Calculated properties

Crystal, Symmetry, Case, Method, Remark, Result, measured
ordered TiTaSi1.5Ge0.5, Pmm2, +3.6% biaxial strain in the (001) plane, PBEsol, -, maximum distance from Si to its first-shell neighbors 3.056 angstrom; strain along the (001) plane normal -4.333 %, -
LaYF6 (lanthanum yttrium fluoride), P2/m, -, PBE, -, Hill-averaged shear modulus GH 30.95 GPa; modulus of elasticity (Hill average) 80.78 GPa, -
wurtzite indium phosphide, -, -, PBEsol, -, compression modulus 68 GPa, "InP (zincblende, F-43m): bulk modulus = 72 GPa"
InAl3O6, Cm, -2.25% biaxial strain in the (100) plane, PBEsol, -, volume 10 Å3/atom, -
ordered HgS0.5Te0.5, R3m, -, MACE-MPA-0 (machine-learned potential), -, volume 32 Å3/atom, -
NaCuBr2, R-3m, -, PBEsol, doubtful, directionally averaged hole effective mass (harmonic mean) 1.382 mₑ, -
MgCd2S3 (magnesium cadmium sulfide), P3m1, -, r²SCAN+D4, -, volume 24 Å3/atom, -
intermetallic CoNiSn4, R-3m, -, PBE, -, electronic density of states near the Fermi level (within about 0.2 eV) 0.356 states/eV per atom, -